DFT results

1. trigonal ordered Sn0.5Ge1.5C (No. 156), under 2.5 GPa: DFT (LDA) DOS near EF (about ±0.2 eV) 0.166 states/eV per atom
2. tetragonal VRh (No. 123): WC+SOC DOS near EF (about ±0.2 eV) 1.094 states/eV per atom, Fermi-surface average of vF 4.346 10⁵ m/s